Calculated properties

AM05 gives hexagonal MoP a D(E) averaged from about 0.2 eV below to about 0.2 eV above E$_{F}$ of 0.385 states/eV per atom and a Fermi velocity averaged over the Fermi surface of 6.288 10⁵ m/s.

r2SCAN gives MgGa2Sb2 in R-3m a D(E) averaged from about 0.2 eV below to about 0.2 eV above E$_{F}$ of 0.122 states/eV per atom.

r2SCAN+rVV10 predicts that MnFeAl$_{2}$Sn$_{2}$ in P$\bar{4}$m2 (-3.6% biaxial strain in the (001) plane) has a D(E) averaged from about 0.2 eV below to about 0.2 eV above E$_{F}$ of 0.530 states/eV per atom, a spin polarization ratio near the Fermi energy of -43.44 % and a largest atomic spin magnetic moment of 2.882 μ_B.

PBE predicts that Hf2Zr2CN3 in Imm2 has a D(E) averaged from about 0.2 eV below to about 0.2 eV above E$_{F}$ of 0.268 states/eV per atom.

r2SCAN+rVV10 predicts that WVS2Se2 in #156 (+1% (0001) biaxial strain) has a D(E) averaged from about 0.2 eV below to about 0.2 eV above E$_{F}$ of 0.142 states/eV per atom, a spin polarization ratio near the Fermi energy of -51.71 % and a largest atomic spin magnetic moment of 1.016 μ_B.

r2SCAN+D3(BJ) predicts that a two-dimensional crystal of LaBr$_{2}$ (+1% biaxial strain in its plane) has a D(E) averaged from about 0.2 eV below to about 0.2 eV above E$_{F}$ of 1.515 states/eV per atom.

PBEsol predicts that NbW2Ge3Si3 in I4mm (-1% biaxial strain in the (100) plane) has a D(E) averaged from about 0.2 eV below to about 0.2 eV above E$_{F}$ of 0.245 states/eV per atom and an avg. in-plane stress (+ = tension) of -3.687 GPa.

PW91 predicts that Nb2WMo2 in C2/m (+2.4% uniaxial strain along [010]) has a D(E) averaged from about 0.2 eV below to about 0.2 eV above E$_{F}$ of 0.540 states/eV per atom.

r2SCAN+rVV10 gives SnNb2CGe2 in I-4m2 (remark: doubtful) a D(E) averaged from about 0.2 eV below to about 0.2 eV above E$_{F}$ of 0.424 states/eV per atom.

PBEsol predicts that SnPbGe$_{2}$ in P$\bar{4}$m2 (+0.75% uniaxial strain along [100]) has a D(E) averaged from about 0.2 eV below to about 0.2 eV above E$_{F}$ of 0.140 states/eV per atom.

r2SCAN gives ordered Hf$_{0.25}$Zr$_{0.75}$N in R$\bar{3}$m (-2.25% uniaxial strain along [0001]) a D(E) averaged from about 0.2 eV below to about 0.2 eV above E$_{F}$ of 0.290 states/eV per atom.

LDA predicts that TaNbCSi in R3m has a D(E) averaged from about 0.2 eV below to about 0.2 eV above E$_{F}$ of 0.654 states/eV per atom.